Simulation summary

| Compound | Space group | Functional | Computed E_g (direct) [eV] |
|---|---|---|---|
| ScIn2GaN4 | C2/m | HSE06 | 2.416 |